DFT results

NiPt2Au9 [C2/m] by EAM (force field) => min. optical phonon freq. at Γ (imag. as negative) 36.69 cm-1
chalcopyrite silver indium disulfide, +1% uniaxial strain along [100] by r2SCAN => computed lowest direct band-gap energy E_dir 0.817 eV [expt.: unstrained AgInS2 (chalcopyrite, I-42d): band gap 1.9 eV (298 K, low-temperature form)]